First-principles data

Calculations on AcLaS<sub>4</sub> in Cm with vdW-DF-cx yield a calculated bandgap of 2.00 eV. Calculations on a Re substitutional on Sr in Sr<sub>2</sub>SnO<sub>4</sub> in P4<sub>2</sub>/ncm (1/8 substitution) with DFT-HSE06 (remark: doubtful: the result may have an error that comes from the set-up or the analysis) yield an average of the 7 shortest interatomic distances from the doping site of 2.528 angstrom. Calculations on V<sub>3</sub>Te in Pm-3n with r2SCAN+SOC yield a mean density of states in a window of roughly ±0.4 eV centred on E<sub>F</sub> of 0.611 states/eV per atom. With PET-OMat-S (machine-learned potential), we obtain for a Ru substitutional on Ir in V<sub>6</sub>IrAl in Pm-3 (1/4 substitution) a ΔE<sub>sub</sub> of 0.98 eV. Calculations on MgZn<sub>4</sub>CdHg<sub>4</sub>Se<sub>4</sub>Te<sub>6</sub> in P1 with DFT-r2SCAN yield a direction-averaged hole mass m<sub>h</sub> (harmonic mean) of 0.198 m₀ and a ΔH<sub>mix</sub> relative to Zn<sub>2</sub>CdHg<sub>2</sub>Se<sub>2</sub>Te<sub>3</sub> (P1) and MgZn<sub>2</sub>Hg<sub>2</sub>Se<sub>2</sub>Te<sub>3</sub> (P1) of -2.669 meV/atom. Calculations on Mn substituting for W in scheelite SrWO4 in I41/a (1 in 8) with DFT-PBEsol yield a ΔE<sub>sub</sub> of 3.97 eV. With vdW-DF2, we obtain for haradaite (SrVSi<sub>2</sub>O<sub>7</sub>) a calculated E<sub>LUMO</sub> − E<sub>HOMO</sub> of 1.421 eV. Calculations on a neutral Hf vacancy in a sheet of HfZrS<sub>2</sub>Te<sub>2</sub> (36-atom supercell) with DFT-PBEsol yield a work function of 5.61 eV. With DFT-PBEsol, we obtain for a neutral Ru vacancy (next to 7 Al, 6 Ru and 1 Ta) in TaRu6Al5 in Cmmm (36-atom cell) a mean density of states in a window of roughly ±0.4 eV centred on E<sub>F</sub> of 0.625 states/eV per atom. Calculations on a neutral Mg vacancy in MgRuO<sub>4</sub> in Pnc2 (24 atoms per supercell, pure elements as reference) with DFT-r2SCAN yield an E<sub>form</sub> of 6.78 eV. Calculations on AgF2 in Pbcn with DFT-r2SCAN yield an a-axis length of 5.542 angstrom, a unit-cell parameter b of 10.48 angstrom, a c lattice constant of 5.709 angstrom, a mass density of 5.843 g/cm3, a ⟨d<sub>NN</sub>⟩ of 2.088 angstrom and a separation of the closest pair of atoms of 2.062 angstrom. Experimentally, AgF2 (Pbca) has a density of 5.942 g/cm³ (293 K). With DFT (LDA), we obtain for PbB<sub>2</sub>O<sub>3</sub>F<sub>2</sub> in P31m an electron effective mass of 0.97 m₀. With rVV10, we obtain for a Ti substitutional on Mo (site 1 of 3) in Mo<sub>3</sub>VS<sub>3</sub>Se<sub>5</sub> in P3m1 (1/9 substitution) (remark: doubtful) a total magnetic moment per cell of 2.471 μ_B. Calculations on TiNb<sub>5</sub>Ta<sub>2</sub>C<sub>6</sub> in Amm2 with DFT-PBEsol yield a calculated bandgap of 0.00 eV. With MACE-MPA-0 (machine-learned potential), we obtain for a Sb substitutional on Pb (site 2 of 4) in Pb<sub>4</sub>Cd<sub>2</sub>SnTe<sub>7</sub> in Cm (1/12 substitution) a ΔE<sub>sub</sub> of 0.56 eV. Calculations on RuCrP<sub>2</sub> in Pmc2<sub>1</sub> with DFT-HSE06 (remark: doubtful: it includes the strain energy of another functional's geometry) yield an enthalpy of formation of -0.38 eV/atom. Calculations on LiCaBi in Pnma with DFT-PBEsol yield an enthalpy of formation of -0.85 eV/atom. Calculations on YSc<sub>2</sub>Te<sub>4</sub>(001) surface in C2/m (t<sub>film</sub> = 12.8 Å) with DFT-PBEsol yield a mean density of states in a window of roughly ±0.2 eV centred on E<sub>F</sub> of 0.583 states/eV per atom. Calculations on Ti3VFe4 in P4/mmm with MACE-MPA-0 (machine-learned potential) yield a second-order elastic constant C<sub>44</sub> of 87.61 GPa, a Poisson's ratio (Voigt–Reuss–Hill average) of 0.273, a longitudinal sound velocity v<sub>l</sub> (polycrystalline) of 6.573 km s⁻¹, a speed of sound (shear waves, polycrystal) of 3.672 km s⁻¹ and a Debye temperature from elastic wave velocities of 521.8 K. Calculations on BaPt<sub>2</sub>Zn<sub>2</sub>(100) surface in I4/mmm (t<sub>film</sub> = 10.8 Å) with r2SCAN+SOC yield a work function of 3.36 eV. With PET-OMat-S (machine-learned potential), we obtain for Fe<sub>6</sub>Co in R-3m an enthalpy of formation of -0.02 eV/atom. With DFT-HSE06, we obtain for Ga<sub>3</sub>NPAs(010) surface in Imm2 (t<sub>film</sub> = 5.5 Å) an ionization potential (IP) of 5.05 eV. With DFT-HSE06, we obtain for Ti<sub>4</sub>C<sub>3</sub>O in Pm-3m (remark: doubtful: it includes the strain energy of another functional's geometry) a ΔH<sub>mix</sub> relative to TiC (Fm-3m) and TiO (Fm-3m) of -117.2 meV/atom. With DFT-PBEsol, we obtain for a (11-20)-oriented film of Ti<sub>2</sub>SnN (film thickness ~8 Å, plane indexed on the ordered lattice, Ge replacing the outermost Sn atoms) a net spin moment of 0.02 μ_B/atom. With DFT-PBEsol, we obtain for MgCdZn<sub>3</sub>Te<sub>5</sub>(010) surface in Imm2 (t<sub>film</sub> = 8.8 Å) a surface energy of 0.31 J/m2. Calculations on AuCu<sub>2</sub>Ag<sub>4</sub>In<sub>2</sub> in Cm with DFT-PBEsol yield a mean density of states in a window of roughly ±0.4 eV centred on E<sub>F</sub> of 0.286 states/eV per atom, a frequency of the highest optical mode at Γ in the computed cell of 168.7 1/cm and a ΔH<sub>mix</sub> relative to AuAg<sub>6</sub>In<sub>2</sub> (C2/m) and AuCu<sub>6</sub>In<sub>2</sub> (C2/m) of 35.57 meV/atom. Calculations on a (100)-oriented film of AlB<sub>2</sub>P<sub>2</sub>As (film thickness ~9 Å, plane indexed on the ordered lattice, N replacing the outermost As atoms) with DFT-PBEsol yield a work function of 4.84 eV. With DFT-HSE06, we obtain for a neutral Sr vacancy (site 2 of 5) in Sr<sub>14</sub>CaMg in P4/mmm (32 atoms per supercell, pure elements as reference) (remark: doubtful: it includes the strain energy of another functional's geometry) an E<sub>form</sub> of 0.97 eV. With vdW-DF-cx, we obtain for Pd<sub>2</sub>Ge<sub>2</sub>S<sub>4</sub>TeSe in Cm an enthalpy of formation of -0.39 eV/atom. With SevenNet-0 (machine-learned potential), we obtain for a P substitutional on O (2-fold site) in NaInGe<sub>2</sub>O<sub>6</sub> pyroxene (1/24 substitution) a ΔE<sub>sub</sub> of 4.33 eV. With DFT-PBEsol, we obtain for a neutral P-on-Ga antisite (next to 4 As) in Ga<sub>2</sub>Al<sub>5</sub>PAs<sub>6</sub> in Cm (28 atoms per supercell, pure elements as reference) an E<sub>form</sub> of 2.29 eV. With PBEsol+DMFT, we obtain for a F substitutional on O (site 1 of 4) in HfVSi<sub>2</sub>O<sub>7</sub> in C2 (1/21 substitution) a largest persistent d-electron local moment in the paramagnet of 2.936 μ_B and a largest instantaneous d-shell moment m<sub>inst</sub> of 3.001 μ_B.